Relaxed structures from a DFT study of the reaction GeH3(g) + H* → GeH4(g) (abstraction by a radical) at a surface Ge atom next to Ge on H-covered Si(001)-2×1

They can include metastable forms, forms that only their symmetry keeps from distorting, and reference structures, such as a clean host or a free molecule. Many lattices were held, and may come from another functional. Learned potentials proposed many of the starting structures, and made any amorphous part.

A slab (3 Ge, 51 H and 110 Si atoms, net moment 1 μB), relaxed in r2SCAN+rVV10 with the first 64 atoms held:
164
Lattice="15.3748 0 0 0 15.3748 0 0 0 25" pbc="T T F"
H 1.922 0.789 6
H 5.766 0.789 6
H 9.609 0.789 6
H 13.453 0.789 6
H 1.922 3.055 6
H 5.766 3.055 6
H 9.609 3.055 6
H 13.453 3.055 6
H 1.922 4.633 6
H 5.766 4.633 6
H 9.609 4.633 6
H 13.453 4.633 6
H 1.922 6.899 6
H 5.766 6.899 6
H 9.609 6.899 6
H 13.453 6.899 6
H 1.922 8.476 6
H 5.766 8.476 6
H 9.609 8.476 6
H 13.453 8.476 6
H 1.922 10.742 6
H 5.766 10.742 6
H 9.609 10.742 6
H 13.453 10.742 6
H 1.922 12.32 6
H 5.766 12.32 6
H 9.609 12.32 6
H 13.453 12.32 6
H 1.922 14.586 6
H 5.766 14.586 6
H 9.609 14.586 6
H 13.453 14.586 6
Si 1.922 1.922 6.968
Si 5.766 1.922 6.968
Si 9.609 1.922 6.968
Si 13.453 1.922 6.968
Si 1.922 5.766 6.968
Si 5.766 5.766 6.968
Si 9.609 5.766 6.968
Si 13.453 5.766 6.968
Si 1.922 9.609 6.968
Si 5.766 9.609 6.968
Si 9.609 9.609 6.968
Si 13.453 9.609 6.968
Si 1.922 13.453 6.968
Si 5.766 13.453 6.968
Si 9.609 13.453 6.968
Si 13.453 13.453 6.968
Si 0 1.922 8.327
Si 3.844 1.922 8.327
Si 7.687 1.922 8.327
Si 11.531 1.922 8.327
Si 0 5.766 8.327
Si 3.844 5.766 8.327
Si 7.687 5.766 8.327
Si 11.531 5.766 8.327
Si 0 9.609 8.327
Si 3.844 9.609 8.327
Si 7.687 9.609 8.327
Si 11.531 9.609 8.327
Si 0 13.453 8.327
Si 3.844 13.453 8.327
Si 7.687 13.453 8.327
Si 11.531 13.453 8.327
Si 3.876 0 9.682
Si 7.653 0 9.681
Si 11.565 0 9.68
Si 15.343 0 9.681
Si 3.875 3.843 9.681
Si 7.655 3.844 9.683
Si 11.563 3.844 9.682
Si 15.344 3.842 9.679
Si 3.878 7.688 9.683
Si 7.656 7.688 9.685
Si 11.562 7.687 9.685
Si 15.343 7.688 9.683
Si 3.876 11.532 9.681
Si 7.655 11.53 9.684
Si 11.564 11.531 9.682
Si 15.345 11.532 9.68
Si 9.61 0.001 10.948
Si 1.922 -0.001 10.954
Si 1.922 3.841 10.953
Si 9.608 3.845 10.959
Si 1.923 7.688 10.955
Si 9.609 7.689 10.963
Si 1.924 11.53 10.955
Si 9.609 11.53 10.957
Si 5.764 0 11.121
Si 13.454 0.001 11.119
Si 5.764 3.84 11.12
Si 13.456 3.838 11.115
Si 5.767 7.689 11.126
Si 13.453 7.687 11.122
Si 5.764 11.533 11.122
Si 13.457 11.536 11.115
Si 1.922 1.921 12.268
Si 9.609 1.919 12.265
Si 1.921 5.763 12.265
Si 9.614 5.77 12.281
Si 1.927 9.609 12.27
Si 9.613 9.607 12.282
Si 1.922 13.453 12.268
Si 9.611 13.457 12.262
Si 5.764 1.92 12.523
Si 13.454 1.921 12.521
Si 5.76 5.762 12.52
Si 13.46 5.757 12.514
Si 5.761 9.614 12.527
Si 13.462 9.617 12.513
Si 5.764 13.454 12.523
Si 13.455 13.456 12.518
Si 0.109 1.921 13.761
Si 3.733 1.92 13.762
Si 7.797 1.914 13.756
Si 11.422 1.916 13.756
Si 7.783 5.739 13.76
Si 11.439 5.736 13.757
Si 0.11 5.762 13.757
Si 3.731 5.763 13.759
Si 0.111 9.611 13.756
Si 3.734 9.609 13.772
Si 7.786 9.636 13.766
Si 11.441 9.64 13.755
Si 0.108 13.454 13.758
Si 3.733 13.453 13.762
Si 7.799 13.462 13.753
Si 11.424 13.462 13.752
Si 0.716 -0.001 14.978
Si 3.124 -0.001 14.98
Si 8.407 -0.001 14.977
Si 10.814 0 14.976
Si 0.717 3.842 14.978
Si 3.124 3.842 14.979
Si 8.406 3.827 14.977
Si 10.814 3.828 14.979
Si 0.711 7.686 14.972
Si 3.117 7.682 14.977
Ge 8.388 7.686 15.02
Ge 10.892 7.689 15.019
Si 0.712 11.532 14.976
Si 3.117 11.534 14.981
Si 10.821 11.55 14.976
Si 8.416 11.553 14.973
H 5.778 9.573 16.31
H 3.657 -0.001 16.374
H 11.351 -0.001 16.369
H 0.182 3.844 16.372
H 3.658 3.844 16.373
H 7.872 3.828 16.37
H 11.348 3.829 16.373
H 0.178 7.686 16.366
H 3.635 7.665 16.375
H 0.178 11.531 16.369
H 3.636 11.542 16.381
H 7.896 11.572 16.372
H 11.354 11.551 16.37
H 0.182 15.372 16.372
H 7.871 15.371 16.37
H 11.452 7.689 16.451
Ge 6.011 9.675 17.815
H 7.431 9.22 18.131
H 5.823 11.119 18.26
H 5.009 8.781 18.538

A slab (3 Ge, 51 H and 110 Si atoms, net moment 1 μB), relaxed in r2SCAN+rVV10 with the first 64 atoms held:
164
Lattice="15.3748 0 0 0 15.3748 0 0 0 25" pbc="T T F"
H 1.922 0.789 6
H 5.766 0.789 6
H 9.609 0.789 6
H 13.453 0.789 6
H 1.922 3.055 6
H 5.766 3.055 6
H 9.609 3.055 6
H 13.453 3.055 6
H 1.922 4.633 6
H 5.766 4.633 6
H 9.609 4.633 6
H 13.453 4.633 6
H 1.922 6.899 6
H 5.766 6.899 6
H 9.609 6.899 6
H 13.453 6.899 6
H 1.922 8.476 6
H 5.766 8.476 6
H 9.609 8.476 6
H 13.453 8.476 6
H 1.922 10.742 6
H 5.766 10.742 6
H 9.609 10.742 6
H 13.453 10.742 6
H 1.922 12.32 6
H 5.766 12.32 6
H 9.609 12.32 6
H 13.453 12.32 6
H 1.922 14.586 6
H 5.766 14.586 6
H 9.609 14.586 6
H 13.453 14.586 6
Si 1.922 1.922 6.968
Si 5.766 1.922 6.968
Si 9.609 1.922 6.968
Si 13.453 1.922 6.968
Si 1.922 5.766 6.968
Si 5.766 5.766 6.968
Si 9.609 5.766 6.968
Si 13.453 5.766 6.968
Si 1.922 9.609 6.968
Si 5.766 9.609 6.968
Si 9.609 9.609 6.968
Si 13.453 9.609 6.968
Si 1.922 13.453 6.968
Si 5.766 13.453 6.968
Si 9.609 13.453 6.968
Si 13.453 13.453 6.968
Si 0 1.922 8.327
Si 3.844 1.922 8.327
Si 7.687 1.922 8.327
Si 11.531 1.922 8.327
Si 0 5.766 8.327
Si 3.844 5.766 8.327
Si 7.687 5.766 8.327
Si 11.531 5.766 8.327
Si 0 9.609 8.327
Si 3.844 9.609 8.327
Si 7.687 9.609 8.327
Si 11.531 9.609 8.327
Si 0 13.453 8.327
Si 3.844 13.453 8.327
Si 7.687 13.453 8.327
Si 11.531 13.453 8.327
Si 3.876 0 9.682
Si 7.653 0 9.681
Si 11.565 0 9.681
Si 15.343 0 9.682
Si 3.876 3.843 9.681
Si 7.656 3.844 9.684
Si 11.563 3.844 9.682
Si 15.344 3.842 9.679
Si 3.878 7.687 9.683
Si 7.657 7.687 9.685
Si 11.562 7.687 9.685
Si 15.342 7.687 9.683
Si 3.876 11.532 9.681
Si 7.656 11.531 9.684
Si 11.563 11.531 9.682
Si 15.344 11.532 9.679
Si 9.609 0 10.949
Si 1.922 0 10.954
Si 1.923 3.842 10.953
Si 9.61 3.845 10.959
Si 1.923 7.688 10.954
Si 9.609 7.687 10.965
Si 1.923 11.532 10.953
Si 9.61 11.53 10.959
Si 5.764 0 11.121
Si 13.454 0 11.121
Si 5.764 3.84 11.12
Si 13.456 3.838 11.115
Si 5.767 7.687 11.124
Si 13.452 7.687 11.124
Si 5.764 11.534 11.12
Si 13.456 11.537 11.115
Si 1.922 1.922 12.269
Si 9.609 1.919 12.266
Si 1.923 5.764 12.266
Si 9.614 5.769 12.282
Si 1.924 9.611 12.266
Si 9.615 9.606 12.282
Si 1.922 13.453 12.269
Si 9.61 13.456 12.266
Si 5.764 1.92 12.523
Si 13.454 1.92 12.522
Si 5.762 5.761 12.52
Si 13.46 5.756 12.514
Si 5.762 9.613 12.52
Si 13.461 9.619 12.514
Si 5.765 13.454 12.523
Si 13.454 13.454 12.522
Si 0.11 1.921 13.761
Si 3.734 1.922 13.762
Si 7.797 1.914 13.757
Si 11.421 1.915 13.757
Si 7.785 5.741 13.761
Si 11.44 5.734 13.758
Si 0.111 5.762 13.757
Si 3.733 5.763 13.761
Si 0.111 9.613 13.757
Si 3.734 9.612 13.761
Si 7.785 9.634 13.761
Si 11.44 9.64 13.758
Si 0.11 13.453 13.761
Si 3.734 13.453 13.762
Si 7.797 13.46 13.757
Si 11.422 13.46 13.757
Si 0.718 0 14.979
Si 3.125 0 14.98
Si 8.406 0 14.979
Si 10.813 0 14.979
Si 0.718 3.843 14.979
Si 3.126 3.843 14.98
Si 8.405 3.828 14.978
Si 10.813 3.827 14.981
Si 0.711 7.687 14.97
Si 3.116 7.687 14.969
Ge 8.391 7.687 15.019
Ge 10.895 7.687 15.022
Si 0.718 11.532 14.979
Si 3.126 11.532 14.981
Si 8.405 11.547 14.978
Si 10.814 11.547 14.981
H 0.184 0 16.373
H 3.658 0 16.374
H 7.87 -0.001 16.372
H 11.349 0 16.372
H 0.183 3.845 16.372
H 3.66 3.845 16.374
H 7.87 3.828 16.372
H 11.348 3.827 16.375
H 0.181 7.687 16.366
H 3.628 7.687 16.37
H 0.183 11.53 16.373
H 3.659 11.531 16.375
H 7.87 11.546 16.372
H 11.348 11.549 16.375
H 11.458 7.688 16.452
H 6.472 7.631 17.071
Ge 5.785 7.632 18.438
H 4.914 6.391 18.569
H 4.923 8.881 18.572
H 6.848 7.628 19.53

A slab (3 Ge, 51 H and 110 Si atoms, net moment 1 μB), relaxed in r2SCAN+rVV10 with the first 64 atoms held:
164
Lattice="15.3748 0 0 0 15.3748 0 0 0 25" pbc="T T F"
H 1.922 0.789 6
H 5.766 0.789 6
H 9.609 0.789 6
H 13.453 0.789 6
H 1.922 3.055 6
H 5.766 3.055 6
H 9.609 3.055 6
H 13.453 3.055 6
H 1.922 4.633 6
H 5.766 4.633 6
H 9.609 4.633 6
H 13.453 4.633 6
H 1.922 6.899 6
H 5.766 6.899 6
H 9.609 6.899 6
H 13.453 6.899 6
H 1.922 8.476 6
H 5.766 8.476 6
H 9.609 8.476 6
H 13.453 8.476 6
H 1.922 10.742 6
H 5.766 10.742 6
H 9.609 10.742 6
H 13.453 10.742 6
H 1.922 12.32 6
H 5.766 12.32 6
H 9.609 12.32 6
H 13.453 12.32 6
H 1.922 14.586 6
H 5.766 14.586 6
H 9.609 14.586 6
H 13.453 14.586 6
Si 1.922 1.922 6.968
Si 5.766 1.922 6.968
Si 9.609 1.922 6.968
Si 13.453 1.922 6.968
Si 1.922 5.766 6.968
Si 5.766 5.766 6.968
Si 9.609 5.766 6.968
Si 13.453 5.766 6.968
Si 1.922 9.609 6.968
Si 5.766 9.609 6.968
Si 9.609 9.609 6.968
Si 13.453 9.609 6.968
Si 1.922 13.453 6.968
Si 5.766 13.453 6.968
Si 9.609 13.453 6.968
Si 13.453 13.453 6.968
Si 0 1.922 8.327
Si 3.844 1.922 8.327
Si 7.687 1.922 8.327
Si 11.531 1.922 8.327
Si 0 5.766 8.327
Si 3.844 5.766 8.327
Si 7.687 5.766 8.327
Si 11.531 5.766 8.327
Si 0 9.609 8.327
Si 3.844 9.609 8.327
Si 7.687 9.609 8.327
Si 11.531 9.609 8.327
Si 0 13.453 8.327
Si 3.844 13.453 8.327
Si 7.687 13.453 8.327
Si 11.531 13.453 8.327
Si 3.876 0 9.681
Si 7.654 0 9.681
Si 11.565 0 9.68
Si 15.343 0 9.681
Si 3.877 3.843 9.681
Si 7.656 3.844 9.684
Si 11.563 3.844 9.682
Si 15.345 3.843 9.68
Si 3.878 7.687 9.683
Si 7.656 7.687 9.686
Si 11.56 7.687 9.685
Si 15.341 7.687 9.683
Si 3.876 11.532 9.68
Si 7.656 11.531 9.683
Si 11.563 11.531 9.682
Si 15.343 11.533 9.679
Si 9.61 -0.001 10.948
Si 1.922 0 10.953
Si 1.923 3.844 10.954
Si 9.61 3.846 10.96
Si 1.923 7.687 10.954
Si 9.607 7.686 10.965
Si 1.922 11.533 10.952
Si 9.609 11.528 10.96
Si 5.765 0 11.121
Si 5.764 3.842 11.121
Si 13.457 3.839 11.115
Si 5.767 7.685 11.127
Si 13.451 7.688 11.122
Si 5.764 11.534 11.119
Si 13.456 11.536 11.116
Si 13.455 15.373 11.118
Si 1.922 1.922 12.267
Si 9.611 1.918 12.263
Si 1.927 5.765 12.27
Si 9.613 5.769 12.285
Si 1.921 9.611 12.264
Si 9.613 9.604 12.283
Si 1.922 13.454 12.268
Si 9.61 13.455 12.265
Si 5.765 1.921 12.523
Si 13.455 1.918 12.517
Si 5.762 5.76 12.527
Si 13.46 5.759 12.514
Si 5.76 9.613 12.519
Si 13.458 9.618 12.515
Si 5.765 13.455 12.522
Si 13.454 13.454 12.521
Si 0.108 1.92 13.757
Si 3.733 1.921 13.761
Si 7.799 1.913 13.756
Si 11.425 1.913 13.752
Si 7.786 5.741 13.769
Si 11.44 5.739 13.758
Si 0.111 5.765 13.756
Si 3.734 5.765 13.771
Si 0.11 9.612 13.756
Si 3.73 9.612 13.757
Si 7.782 9.634 13.762
Si 11.437 9.638 13.76
Si 0.11 13.453 13.76
Si 3.734 13.454 13.761
Si 7.798 13.461 13.757
Si 11.422 13.459 13.756
Si 0.717 0 14.977
Si 3.124 0 14.979
Si 8.408 0 14.978
Si 10.815 0 14.977
Si 0.711 3.842 14.974
Si 3.116 3.84 14.979
Si 8.419 3.824 14.974
Si 10.824 3.826 14.974
Si 0.713 7.689 14.972
Si 3.119 7.693 14.976
Ge 8.381 7.689 15.03
Ge 10.886 7.688 15.026
Si 0.717 11.532 14.977
Si 3.124 11.532 14.978
Si 8.405 11.547 14.977
Si 10.813 11.547 14.98
H 5.753 5.712 16.313
H 0.182 0.001 16.371
H 3.657 0.001 16.373
H 7.872 0.001 16.371
H 11.352 0.002 16.369
H 0.176 3.842 16.367
H 3.63 3.828 16.38
H 7.906 3.807 16.375
H 11.355 3.824 16.369
H 0.179 7.689 16.366
H 3.64 7.711 16.373
H 0.182 11.53 16.371
H 3.659 11.529 16.372
H 7.871 11.548 16.371
H 11.347 11.549 16.374
H 11.452 7.688 16.455
Ge 5.896 5.611 17.829
H 5.908 4.145 18.238
H 7.204 6.272 18.248
H 4.721 6.319 18.491
